Computed values

| crystal | system | method | remark | intrinsic coercive field from the maximum slope of the switching path, forward [MV/cm] | backward-switching intrinsic Ec, from the steepest gradient of the energy–polarization path [MV/cm] |
|---|---|---|---|---|---|
| polar Pca2₁ phase of Hf0.5Zr0.5O2 with 6.25 cat.% Mg and compensating vacancies on 3.12% of O sites | (001) film at -2% biaxial strain, one quasi-random Hf15Zr15Mg2O62 cell, uniform polarization reversal through the tetragonal structure | DFT (r2SCAN) | the same calculation in r2SCAN+rVV10 missed its lab check; real films switch at far lower fields | 8.5 | 7.8 |
| polar Pca2₁ phase of Hf0.5Zr0.5O2 with 3.12 cat.% Sr and compensating vacancies on 1.56% of O sites | (111) film at +3% biaxial strain, one quasi-random Zr16Hf15SrO63 cell, uniform polarization reversal with the polar and spacer layers swapping roles | DFT (r2SCAN) | the same calculation in r2SCAN+rVV10 missed its lab check; real films switch at far lower fields | 7.6 | 7.5 |